Crystal	Symmetry	System	Method	Remark	Formation energy E_f [eV]
rhombohedral Ga2N3Ti5	R-3m, rhombohedral	neutral Ti vacancy defect (VTi) (site 2 of 3), 40-atom host supercell, chemical potentials taken from the elemental phases	BEEF-vdW	doubtful: it includes the strain energy of another functional's geometry	3.09